Calculated properties

amorphous SiO2 surface bearing 4.1 OH groups per nm², reaction O-H* + SiMe2Cl2 → O-SiMe2Cl* + HCl (SiMe2Cl2 = dichlorodimethylsilane), 1.45 nm² slab cell, gas phase at 10 Pa; transition-state theory on optB88-vdW//r²SCAN+rVV10 (remark: not checked against measurements; one patch of a glass that a learned potential made; the reference surface relaxed to a lower form; the slab has a lower form); log10 of the rate constant of desorption of the gaseous product in s⁻¹ (250 °C) 13.0